* fluorite-type PtSn2: revPBE (remark: without LO-TO splitting) highest zone-center phonon 139 cm-1
* Sr2RhO4 (distrontium rhodate) (I4/mmm): DFT (PBE) volume 14.0 Å³/atom